Simulation summary

## CuGa₂O₄ (copper(II) gallate) [No. 141]
r²SCAN+U results
abs(C_Q) for Ga: 9.58 MHz
highest-frequency Ga NQR line: 5.17 MHz
principal EFG component V_zz at the O site: 2.28 ×10²¹ V/m²
O quadrupolar asymmetry parameter η_Q: 0.71
abs(C_Q) for O: 1.41 MHz
highest-frequency O NQR line: 0.392 MHz

## C₇H₉NO₃ [No. 19]
r²SCAN+rVV10 shifted to the HSE06 gap results
direct absorption onset at α = 1 μm⁻¹: 4.03 eV
calculated absorption onset relative to the band gap: 0.01 eV
direct absorption onset at α = 10 μm⁻¹: 4.08 eV
α_dir(589 nm): 0.00 per μm
η_max of an ideal 0.5 μm thick solar cell (direct transitions only): 0.0 %